We ran r²SCAN+D4 on AlInPAs (space group Pmm2, no. 25) and found that its harmonic mean of the directional hole effective masses is 0.230 mₑ.